According to HSE06, tetragonal Ti$_6$CON (P4$_2$nm) (remark: doubtful: the cell and its end members may not have kept one structure) has a mixing enthalpy with respect to P42/mnm Ti$_6$C$_2$N and P42/mnm Ti$_6$O$_2$N of -27.47 meV per atom.